WSeS, sheet, +2.25% uniaxial strain along a shortest lattice vector / GFN1-xTB (tight binding) / reciprocal of the direction-averaged inverse hole effective mass: 0.756 mₑ / strain energy: 5.008 meV atom⁻¹ / uniaxial membrane stress (negative in compression): 2.284 N/m
tetragonal Hf₃O₈Sn (No. 115), at 12 GPa / DFT (PBEsol) (remark: doubtful) / reciprocal of the direction-averaged inverse hole effective mass: 1.429 mₑ